DFT results

When triclinic Al₁₁Mg₄Ge₄BN₂₀ [P1] is calculated with r2SCAN, of the electrons alone, at long wavelengths, the n_max − n_min is 0.040 and the optical index n is 2.108.
We ran r2SCAN on hexagonal Al₂CaN₂ [P6₃/mmc] and found that its shear elastic modulus is 100 GPa and its E-modulus is 243 GPa.